Computed values

Sb3AsS6 [P2_1/m, No. 11], nanosheet, N = 2 layers by v2-sregTM → computed min. direct gap 0.704 eV
W4Ag [I4/m, No. 87], Pd at the Ag position (Pd_Ag), 1 of 5 replaced by HSE → electronic density of states near the Fermi level (within about 0.4 eV) 0.601 states/eV per atom